First-principles data

Within r2SCAN meta-GGA, tetragonal Fe₂Ga (P4/mmm, No. 123) is found to have a largest atomic moment of 2.72 μB, a magnetisation of 0.00 T, a size of the spin polarisation at Fermi level of 0.00 % and a lead of parallel spins over the best other order of -16 meV per magnetic atom.
Within r2SCAN meta-GGA, orthorhombic Sc₅Pt₂In₄ (Pbam, No. 55) (remark: the magnetic order is undecided) is found to have a largest atomic moment of 0.22 μB, a magnetisation of 0.02 T, a size of the spin polarisation at Fermi level of 5 % and a lead of parallel spins over the best other order of 0.0 meV per magnetic atom.
Within r2SCAN meta-GGA, monoclinic TaV₄S₈ (Cm, No. 8) is found to have a largest atomic moment of 2.00 μB, a magnetisation of 0.00 T and a lead of parallel spins over the best other order of -48 meV per magnetic atom.
orthorhombic Mn₃FeGe₂ (Ibam, No. 72) was studied in r2SCAN meta-GGA, where its largest atomic moment equals 3.72 μB, its magnetisation equals 0.00 T, its size of the spin polarisation at Fermi level equals 0.00 % and its lead of parallel spins over the best other order equals -18 meV per magnetic atom.